[DFT-PBEsol] MgIn12Sn3 (P4/mmm), neutral Mg-on-In antisite defect (site 4 of 5), 32 atoms per supercell, pure elements as reference: defect formation energy = -0.3 eV
[PBEsol+D3] Mg2SeI2, neutral vacancy on the Mg sublattice in a sheet, 35 atoms per supercell, pure elements as reference (remark: doubtful: it includes the strain energy of another functional's geometry): defect formation energy = 4.8 eV
[r2SCAN+rVV10] Sr3TiFe2O9 (P-3m1), neutral vacancy on the Sr sublattice (site 2 of 2), 45 atoms per supercell, pure elements as reference (remark: doubtful: it includes the strain energy of another functional's geometry): defect formation energy = 9.1 eV
[DFT (r2SCAN)] HgZn4Se2Te3 (Cm), neutral vacancy on the Se sublattice (next to 1 Hg and 3 Zn), 30 atoms per supercell, pure elements as reference: defect formation energy = 1.8 eV
[DFT (r2SCAN)] Mg3Cd2ZnTe6 (P-4m2), neutral Zn-on-Mg antisite (site 2 of 2), 48-atom cell, from the pure elements: defect formation energy = 1.0 eV
[DFT (r2SCAN)] FeAl2 (Fd-3m), neutral vacancy on the Fe sublattice, Al-rich environment, 24 atoms per supercell: defect formation energy = -0.3 eV
[vdW-DF] Au5Ag2Cu (C2/m), neutral vacancy on the Au sublattice (next to 8 Au and 4 Cu), 32 atoms per supercell, pure elements as reference (remark: doubtful: it includes the strain energy of another functional's geometry): defect formation energy = 0.1 eV
[r2SCAN+rVV10] SrPt3P (Pm), neutral Sr-on-Pt antisite defect (12-fold site), 30 atoms per supercell, pure elements as reference: defect formation energy = 0.7 eV
[TM] BaCaCuAl (R3m), neutral Al vacancy, 28-atom cell, from the pure elements (remark: doubtful: it includes the strain energy of another functional's geometry): defect formation energy = 1.1 eV
[r2SCAN+SOC] Sr2Ag3GaAl4 (P-4m2), neutral Ga interstitial, 30 atoms per supercell, pure elements as reference (remark: doubtful: it includes the strain energy of another functional's geometry): defect formation energy = 0.9 eV
[hybrid DFT (HSE06)] HfTa2C2 (Immm), neutral C interstitial, 35 atoms per supercell, pure elements as reference (remark: doubtful: it includes the strain energy of another functional's geometry): defect formation energy = -1.4 eV
[hybrid DFT (HSE06)] SnGe13 (Imm2), neutral Ge vacancy (site 3 of 7), 28-atom cell, Sn-rich (remark: doubtful: it includes the strain energy of another functional's geometry): defect formation energy = 2.4 eV
[SevenNet-l3i5 (machine-learned potential)] Mo3VS6Se2 (P-6m2), neutral Se vacancy, 36-atom cell, from the pure elements (remark: doubtful: it includes the strain energy of another functional's geometry): defect formation energy = 1.2 eV
[MACE-MPA-0 (machine-learned potential)] In2Al2N3P (Pm), neutral vacancy on the N sublattice (site 1 of 3), 32 atoms per supercell, pure elements as reference: defect formation energy = 1.2 eV
[mBEEF] ZrTiV2Si8 (P1), neutral N interstitial defect, 36 atoms per supercell, pure elements as reference (remark: doubtful: it includes the strain energy of another functional's geometry): defect formation energy = 0.2 eV
[r2SCAN-L] LaAg2O4 (C2/c), neutral Ag-on-La antisite defect, 28 atoms per supercell, pure elements as reference (remark: doubtful: it includes the strain energy of another functional's geometry): defect formation energy = 9.1 eV
[DFT-PBEsol] HfZrRuRh (F-43m), neutral vacancy on the Hf sublattice, 32 atoms per supercell, pure elements as reference: defect formation energy = 2.5 eV
[DFT (r2SCAN)] AgFeI4 (I-4), neutral vacancy on the Ag sublattice, 30 atoms per supercell, pure elements as reference (remark: not the ground state): defect formation energy = 1.1 eV
[MACE-MPA-0 (machine-learned potential)] Nb4WCr3N4 (Amm2), neutral N vacancy (site 3 of 3), 24-atom cell, from the pure elements: defect formation energy = 1.9 eV
[SevenNet-0 (machine-learned potential)] WPd12In3 (P4/mmm), neutral vacancy on the Pd sublattice (site 3 of 5), 32 atoms per supercell, pure elements as reference: defect formation energy = 1.1 eV
[PET-OMAD-S (machine-learned potential)] Ba3Cu4P4 (P-3m1), neutral P interstitial, 33 atoms per supercell, pure elements as reference: defect formation energy = -0.1 eV
[r2SCAN+rVV10] BaYAgS2Se (Cmcm), neutral vacancy on the Se sublattice, 36 atoms per supercell, pure elements as reference: defect formation energy = 2.6 eV
[r2SCAN+rVV10] TaNbMoAl9 (Cm), neutral Nb-on-Al antisite defect (next to 8 Al, 2 Mo and 2 Ta), 36 atoms per supercell, pure elements as reference (remark: doubtful: it includes the strain energy of another functional's geometry): defect formation energy = 0.8 eV
[DFT (r2SCAN)] Sr2Ir4AlGe3 (P-4m2), neutral Ge vacancy (4-fold site), 30-atom cell, from the pure elements: defect formation energy = 2.7 eV